Task: estimate the ωB97M-V//r²SCAN+rVV10 result for the reaction N-H* + Ru(dmbd)(CO)3 → N-Ru(CO)3(dmbd·H)* (Ru(dmbd)(CO)3 = tricarbonyl(2,3-dimethylbutadiene)ruthenium) on AlN(0001) with a mixed 3:1 NH2:NH3 termination, one group on every top Al atom (simulation cell cross-section 1.00 nm²) (remark: r2SCAN+rVV10 missed its lab check on barriers; the polar slab has an unscreened field).
Answer: activation barrier (from the adsorbed state) 2.77 eV and transition-state energy (relative to the separated reactants) 2.06 eV

Task: estimate the r²SCAN+rVV10 result for the reaction SiH4(g) → SiH3* + H* (dissociative adsorption) at two neighbouring atoms of a step's edge (bare C and bare C) on otherwise hydrogen-covered (0001) face of 4H-SiC with bilayer steps (periodic surface cell, 2.62 nm²) (remark: this method missed its lab check on barriers; a spin crossing wasn't calculated; its electronic state is in doubt).
Answer: activation barrier (from the adsorbed state) 0.23 eV, transition-state energy (relative to the separated reactants) 0.02 eV, reverse barrier 3.80 eV and overall barrier (largest rise from any state to a later one) 0.23 eV

Q: What does ωB97M-V//r²SCAN+rVV10 with a CCSD(T) cluster correction give for the reaction Si2H6(g) + H* → Si2H5* + H2(g) (exchange with a surface group; the molecule's Si atom gives one of its own H atoms to the leaving group, and takes the surface's) at a surface Ge atom next to Si on H/Si(001)-(2×1) (periodic surface cell, 2.36 nm²) (remark: not checked against measurements)?
A: The activation barrier (from the adsorbed state) is 2.42 eV, the transition-state energy (relative to the separated reactants) is 1.93 eV, the reverse barrier (from the adsorbed products) is 2.49 eV and the overall barrier (largest rise from any state to a later one, desorption included) is 2.42 eV.

Q: What does rev-vdW-DF2//r²SCAN+rVV10 give for the reaction Ga (second layer) + Si (top layer) → Ga (top layer) + Si (second layer) (direct exchange between the top two layers; the two bonded atoms swap places directly, with no adatom or vacancy to help) on clean silicon (001) 2×1 surface under an equibiaxial in-plane strain of −3.0% (periodic surface cell, 2.22 nm²) (remark: not checked against measurements)?
A: The activation barrier (from an intermediate) is 0.72 eV and the reverse barrier is 1.36 eV.

Task: estimate the r²SCAN+rVV10 result for the reaction H2Se(g) → SeH* + H* (dissociative adsorption) at two neighbouring rebonded atoms at a step's foot (bare Si and bare Si) on Si(001)-(2×1):H surface with SB steps of the rebonded type, bare only at the reaction site (periodic surface cell, 4.73 nm²) (remark: this method missed its lab check on barriers).
Answer: activation barrier (from the adsorbed state) 0.05 eV, transition-state energy (relative to the separated reactants) -0.25 eV, reverse barrier 2.74 eV and overall barrier (largest rise from any state to a later one) 0.05 eV

Q: What does PBE0-D3(BJ) on r²SCAN+rVV10 geometries give for the reaction Mg-O + H2O → Mg-OH + H-O of one molecule with one Mg-O bond in amorphous MgAl2O4 network (for cleavage of one typical Mg–O bond of length 2.05 Å, Mg center bound to 5 O, departing O bound to 3 Al and 1 Mg, angles at O of 96°, 111° and 114° to the bond) (remark: barely checked against measurements; a learned potential made the glass; other bonds change too; probably about 0.2 eV too low, to judge by coupled cluster on molecules; the search is unsure in glasses with a metal; includes the molecule's move from another atom, where it may react more easily; next to no barrier is left with zero-point energy; the attacked bond doesn't fully break)?
A: The activation barrier (from the molecule's lowest state beside the bond) is 0.02 eV.

Task: estimate the ωB97M-V//r²SCAN+rVV10 result for the reaction O-H* + HfCp2Me2 → O-Hf(C5H5)2Me* + CH4 (HfCp2Me2 = bis(cyclopentadienyl)dimethylhafnium) on amorphous Ta2O5 surface bearing 4.7 OH groups per nm² (simulation cell cross-section 1.27 nm²) (remark: r2SCAN+rVV10 missed its lab check on barriers; one patch of a glass that a learned potential made; the saddle covers only part of the step; the slab has a lower form).
Answer: activation barrier (from the adsorbed state) 0.58 eV and transition-state energy (relative to the separated reactants) -0.89 eV

Task: estimate the RPBE//r²SCAN+rVV10 result for the reaction O-H* + O-Hf(OMe)3* → (O)2Hf(OMe)2* + MeOH (later ligand exchange; following O-H* + Hf(OMe)4 → O-Hf(OMe)3* + MeOH; the grafted Hf is bonded to two O of the surface) on hydroxylated HfO2 (monoclinic) (-111), 2.3 terminal + 2.3 bridging OH/nm^2 (periodic surface cell, 1.31 nm²) (remark: r2SCAN+rVV10 missed its lab check on barriers).
Answer: activation barrier 2.07 eV, reverse barrier (from the adsorbed products) 0.02 eV and overall barrier (largest rise from any state to a later one, desorption included) 2.78 eV

Q: What does ωB97M-V//r²SCAN+rVV10 with a CCSD(T) cluster correction give for the reaction O-SiHMe2* + H2O → O-SiMe2(OH)* + H2 (co-reactant's ligand exchange; following O-H* + SiH2Me2 → O-SiHMe2* + H2; the grafted Si is bonded to one O of the surface) on amorphous SiO2 with 4.1 OH groups per square nanometer (periodic surface cell, 1.45 nm²) (remark: r2SCAN+rVV10 missed its lab check on barriers; one patch of a glass that a learned potential made)?
A: The activation barrier (from the adsorbed state) is 1.54 eV, the transition-state energy (relative to the separated reactants) is 1.06 eV and the reverse barrier (from the adsorbed products) is 2.37 eV.

Task: estimate the rev-vdW-DF2//r²SCAN+rVV10 result for the etch step HF(g) → F (on 1 In) + H (on 1 As) (HF splitting its H-F bond, starting over In and As) on bare (110)-oriented In0.5Ga0.5As substrate (supercell cross-section 1.46 nm²) (remark: not checked against measurements; the alloy is an ordered stand-in).
Answer: activation barrier (from the adsorbed state) 0.31 eV, transition-state energy (relative to the separated reactants) -0.21 eV and reverse barrier 0.22 eV

Q: What does optB88-vdW//r²SCAN+rVV10 give for the reaction [C2H5O]* + Mo(PhEt)2 → [C2H5O]Mo(PhEt)* + PhEt (Mo(PhEt)2 = bis(ethylbenzene)molybdenum) at a full inhibitor layer of ethanol (bound by EtOH → C2H5O* + ½ H2; 6.7 per nm²) on bare (100) face of TiN (simulation cell cross-section 1.78 nm²) (remark: not checked against measurements; from a constrained structure, not a true saddle; its electronic state is in doubt)?
A: The activation barrier (from the adsorbed state) is 3.57 eV.

Q: What does RPBE//r²SCAN+rVV10 give for the ligand transfer F* + Hhfac → hfac* + HF, which hands hfac to a top Zr atom (originally bonded to 5 F and 3 O) on fluorinated m-ZrO2(-111) with 18.0 F/nm² (1.33 nm^2 surface supercell) (remark: r2SCAN+rVV10 missed its lab check on barriers; a lower path may exist; the starting site has a lower form; the surface is metastable, as it has a lower form)?
A: The activation barrier (from the adsorbed state) is 1.66 eV, the transition-state energy (relative to the separated reactants) is 2.14 eV and the reverse barrier (from the adsorbed products) is 0.07 eV.

Q: What does HSE06-D3(BJ)//r²SCAN+rVV10 with a ωB97M-V cluster correction give for the etch step (*N)2(*NH)Si(OH) + HCl(g) → (*N)(*NH)SiCl(OH) + *NH (HCl breaking the Si-N back bond (to *N)) on β-phase Si3N4 (0001) surface functionalized with OH at 6.0 groups/nm² and NH at 6.0 groups/nm² (supercell cross-section 1.50 nm²) (remark: r2SCAN+rVV10 missed its lab check on barriers; the surface is metastable, as it has a lower form)?
A: The activation barrier (from the adsorbed state) is 3.11 eV, the transition-state energy (relative to the separated reactants) is 2.77 eV and the reverse barrier (from an intermediate) is 2.54 eV.

Q: What does HSE06-D3(BJ)//r²SCAN+rVV10 give for the reaction O-H* + Mo(NMe2)4 → O-Mo(NMe2)3* + HNMe2 (Mo(NMe2)4 = tetrakis(dimethylamido)molybdenum) on amorphous Al2O3 surface bearing 7.2 OH groups per nm² (simulation cell cross-section 1.11 nm²) (remark: r2SCAN+rVV10 missed its lab check on barriers; a lower path may exist; a lower, reacted state exists; a structure isn't fully relaxed; one patch of a glass that a learned potential made; the slab has a lower form)?
A: The activation barrier (from the adsorbed state) is 0.39 eV.

Q: What does r²SCAN+rVV10 give for the reaction Zn (adatom) + In (top layer) → Zn (top layer) + In (adatom) (an adatom's exchange into the top layer) on clean InN (10-10) (periodic surface cell, 1.61 nm²) (remark: not checked against measurements)?
A: The activation barrier is 0.89 eV and the reverse barrier is 1.56 eV.

Q: What does rev-vdW-DF2//r²SCAN+rVV10 give for the reaction aniline → C6H6N* + H* (by C-H scission, with the H going to the surface's O) on Mo(110), with half a layer of O in threefold hollows (2×1) (1.12 nm² cell) (remark: r2SCAN+rVV10 missed its lab check on barriers)?
A: The activation barrier (from the adsorbed state) is 1.12 eV and the transition-state energy (relative to the separated reactants) is -0.10 eV.

Q: What does r²SCAN+rVV10 give for the reaction Si (adatom) + Ga (top layer) → Si (top layer) + Ga (adatom) (an adatom's exchange into the top layer) on clean GaSb (110) (periodic surface cell, 1.58 nm²) (remark: not checked against measurements)?
A: The activation barrier (from an intermediate) is 0.91 eV and the reverse barrier is 1.47 eV.

Task: estimate the RPBE//r²SCAN+rVV10 result for the etch step CHF3(g) → CHF2 (on 1 Ir) + F (on 1 Ir) (CHF3 breaking its C-F bond) on bare iridium (111) facet (1.02 nm^2 surface supercell) (remark: not checked against measurements; a structure isn't fully relaxed).
Answer: activation barrier (from the adsorbed state) 2.14 eV, transition-state energy (relative to the separated reactants) 2.33 eV, reverse barrier 1.54 eV and overall barrier (largest rise from any state to a later one) 2.33 eV

Q: What does rev-vdW-DF2//r²SCAN+rVV10 give for the reaction HfCp2Cl2 → Hf(C5H5)Cl2* + C5H5* (HfCp2Cl2 = dichlorobis(cyclopentadienyl)hafnium) on clean (111) surface of copper (simulation cell cross-section 0.88 nm²) (remark: r2SCAN+rVV10 missed its lab check on barriers; a higher saddle may lie on the way; crowded by its periodic images; the saddle covers only part of the step)?
A: The activation barrier (from the adsorbed state) is 1.11 eV and the transition-state energy (relative to the separated reactants) is 0.36 eV.

Q: What does HSE06-D3(BJ)//r²SCAN+rVV10 give for the reaction O-H* + Hf(MeCp)2Me(OMe) → O-Hf(MeCp)2Me* + MeOH (Hf(MeCp)2Me(OMe) = methoxo(methyl)bis(methylcyclopentadienyl)hafnium) on Cu native-oxide surrogate, Cu2O(100) with 5.6 bridging OH per square nanometer (simulation cell cross-section 1.43 nm²) (remark: r2SCAN+rVV10 missed its lab check on barriers)?
A: The activation barrier (from the adsorbed state) is 0.69 eV and the transition-state energy (relative to the separated reactants) is -0.64 eV.

Task: estimate the r²SCAN+rVV10 result for the reaction SiH3CH3(g) → SiH2CH3* + H* (dissociative adsorption) at the two atoms of one dimer (bare Si and bare Si) on bare Si(001)-2×1 surface with one Sb atom occupying the closest equivalent top-layer position that has no bond to the site (periodic surface cell, 2.36 nm²) (remark: this method missed its lab check on barriers).
Answer: activation barrier (from the adsorbed state) 0.25 eV, transition-state energy (relative to the separated reactants) -0.29 eV and reverse barrier 2.15 eV

Task: estimate the r²SCAN+rVV10 result for the reaction O-H* + RuO4 → O-RuO3(OH)* on amorphous MoO3 with 4.1 × 10¹⁴ OH/cm² (model of Mo native oxide) (simulation cell cross-section 1.46 nm²) (remark: this method missed its lab check on barriers; from a constrained structure, not a true saddle; one patch of a glass that a learned potential made).
Answer: activation barrier (from the adsorbed state) 0.88 eV and transition-state energy (relative to the separated reactants) 0.30 eV

Q: What does RPBE//r²SCAN+rVV10 give for the reaction NH3(g) → NH2* + H* (dissociative adsorption; NH2 goes to the Ga atom and H to the N atom) at two bonded surface atoms (bare Ga and bare N) on clean In0.25Ga0.75N (10-10) (periodic surface cell, 1.39 nm²) (remark: r2SCAN+rVV10 missed its lab check on barriers; one random arrangement of the alloy)?
A: The activation barrier (from the adsorbed state) is 0.79 eV, the transition-state energy (relative to the separated reactants) is -0.21 eV and the reverse barrier is 1.22 eV.

Task: estimate the rev-vdW-DF2//r²SCAN+rVV10 result for the reaction [S]* + Mo(C6H6)2 → [S]Mo(C6H6)* + C6H6 at a full inhibitor layer of butanethiol (bound by BuSH → C4H9* + S* + ½ H2; 2.7 per nm²) on clean (110) surface of tungsten (simulation cell cross-section 1.48 nm²) (remark: not checked against measurements; an unconfirmed saddle).
Answer: activation barrier (from the adsorbed state) 2.47 eV